Computed values

Ag3AuLa (P2_1/m)
functional: r²SCAN
Fermi-level DOS including spin-orbit effects: 0.55 per eV per atom